Crystal  Space group  System  Theory  Remark  Result
pyrite-type ZnO₂  -  +3% equibiaxial strain in (001), other strain components zero  HSE06+BSE  -  electron–hole binding energy of the lowest direct excitonic state 0.926 eV; optical gap (lowest bright exciton) 3.417 eV; real part of the complex refractive index at 589 nm with excitonic effects 1.928
BaFe2O6  P-31m  -  DFT-PBEsol  not the ground state  modulus of rigidity (Hill average) 40.37 GPa; Hill-averaged Young's modulus 107.5 GPa; second-order elastic constant C11 194.1 GPa; second-order elastic constant C12 90.72 GPa; second-order elastic constant C13 68.02 GPa; second-order elastic constant C33 138.6 GPa
monoclinic Pt₂Sn₂S₆TeSe  No. 8  -  PBEsol0  -  calculated direct band gap 2.306 eV
laurite (RuS₂)  -  at p = 3 GPa  PET-OMAD-S (machine-learned potential)  -  speed of sound (longitudinal, polycrystalline) 7.442 km s⁻¹; S-wave velocity of the polycrystalline material 4.384 km s⁻¹; elastic-constant Debye temperature TD 596.9 K
tetragonal InAuRa₂O₄  No. 123  -  DFT-r2SCAN  -  lowest zone-center optical phonon frequency (negative if imaginary) 59.35 1/cm
Ti3Si4C7  R3m  -  DFT-PBEsol  -  harmonic mean of the directional hole effective masses 0.782 m0; modulus of rigidity (Hill average) 53.80 GPa; Hill-averaged Young's modulus 147.8 GPa; second-order elastic constant C11 365.1 GPa; second-order elastic constant C12 116.3 GPa
Ag2ZnSiS2TeSe  P1  -  DFT-PBEsol  -  speed of sound (longitudinal, polycrystalline) 4.040 km s⁻¹; S-wave velocity of the polycrystalline material 1.894 km s⁻¹; elastic-constant Debye temperature TD 223.9 K
rhombohedral LiSbTe₂  No. 166  -  evGW0@PBEsol  -  calculated direct band gap 1.212 eV
orthorhombic Mg₂Ba₂SeS₃  No. 25  uniaxial [001] strain of +2%  DFT-PBEsol  -  lowest zone-center optical phonon frequency (negative if imaginary) 46.85 1/cm; mean electronic dielectric constant ε∞ 5.366; n_avg (long-wavelength limit, mean over directions) 2.317
Ti4Cd3Hg  I4/mmm  -  MACE-MPA-0 (machine-learned potential)  -  second-order elastic constant C44 74.53 GPa; Poisson's ratio (Voigt–Reuss–Hill average) 0.317; speed of sound (longitudinal, polycrystalline) 4.268 km s⁻¹; S-wave velocity of the polycrystalline material 2.210 km s⁻¹; elastic-constant Debye temperature TD 277.8 K
orthorhombic TaInO₄  No. 65  (001)-plane biaxial strain: +4.5%  SCAN+rVV10  -  calculated direct band gap 2.624 eV
YAl2Ga2N5  R3m  -  DFT-r2SCAN  -  calculated density 4.800 g cm⁻³; mean nearest-neighbour distance 1.945 angstrom; a-axis length 3.231 angstrom; c 40.44 angstrom; average nearest-neighbor distance at the 4-coordinate Y site 2.180 angstrom
orthorhombic CuCo₂Zr₂  No. 71  -  DFT-PBEsol  -  N(E) within ~0.2 eV of EF 0.919 states/eV per atom; modulus of rigidity (Hill average) 37.49 GPa; Hill-averaged Young's modulus 104.6 GPa; Poisson's ratio (Voigt–Reuss–Hill average) 0.394; speed of sound (longitudinal, polycrystalline) 5.149 km s⁻¹; S-wave velocity of the polycrystalline material 2.150 km s⁻¹
cubic AuScBa₂O₆  No. 225  -  HISS  -  calculated bandgap 3.8 eV
tetragonal Al₂CO  No. 122  uniaxial [100] strain of +2%  DFT-r2SCAN  without LO-TO splitting  highest Γ-point phonon frequency 824 1/cm
tetragonal ZnPt₂Ag  No. 119  -  PET-OMat-S (machine-learned potential)  -  atomic volume 16 Å³ per atom
CaCdH2O2F2  Pm  -  DFT-r2SCAN  -  mean Ca–neighbor distance (6 nearest neighbors) 2.312 angstrom; mean Cd–neighbor distance (6 nearest neighbors) 2.303 angstrom
CdAl4P4Te  R3m  +2% uniaxial strain along [11-20]  DFT-r2SCAN  -  lowest zone-center optical phonon frequency (negative if imaginary) 32.70 1/cm
orthorhombic RuTi₅  No. 65  uniaxial [100] strain of +3%  TM  -  calculated bandgap 0.0 eV
trigonal Zn₂Ag₂CaBa  No. 164  -  PET-MAD-S 1.6 (machine-learned potential)  without LO-TO splitting  highest Γ-point phonon frequency 181 1/cm
InAl4PSb4  R3m  -  MACE-MPA-0 (machine-learned potential)  -  ΔEf -0.2 eV atom⁻¹
tetragonal AlCd₂AgTe₄  No. 121  (001)-plane biaxial strain: -1.5%  DFT-PBEsol  -  atomic volume 32 Å³ per atom
tetragonal CdZnSe₂  No. 123  -  WC  -  N(E) within ~0.2 eV of EF 0.309 states/eV per atom; Fermi-surface average of vF 3.809 10⁵ m/s
monoclinic Ga₂Ag₂SeSTe₂  No. 5  -  DFT-r2SCAN  -  lowest zone-center optical phonon frequency (negative if imaginary) 24.70 1/cm
VPtGa  P63/mmc  -  DFT-r2SCAN  not the ground state; doubtful  atomic volume 14 Å³ per atom
triclinic Pb₃ZrSr₄O₁₂  No. 2  (010)-plane biaxial strain: -0.8%  r2SCAN+SOC  -  atomic volume 14 Å³ per atom
tetragonal TiHf₂C₃  No. 139  -  BEEF-vdW  -  atomic volume 12 Å³ per atom
monoclinic Zn₂CdTe₃  No. 9  (001)-plane biaxial strain: -1.5%  SevenNet-l3i5+D3(BJ) (machine-learned potential)  -  atomic volume 30 Å³ per atom
cubic SnNiP  No. 216  -  DFT-PBEsol  -  lowest zone-center optical phonon frequency (negative if imaginary) 144.6 1/cm
base-centered orthorhombic (BCO) TiNi  -  (001)-plane biaxial strain: -0.5%  MACE-MPA-0 (machine-learned potential)  without LO-TO splitting  highest Γ-point phonon frequency 214 1/cm
monoclinic MoW₂S₆  No. 8  (001)-plane biaxial strain: +1.2%  r2SCAN+D3(BJ)  -  lowest zone-center optical phonon frequency (negative if imaginary) 112.3 1/cm
monoclinic Sc₆Sb₂PS₃  No. 12  -  PET-OMAD-S (machine-learned potential)  -  atomic volume 20 Å³ per atom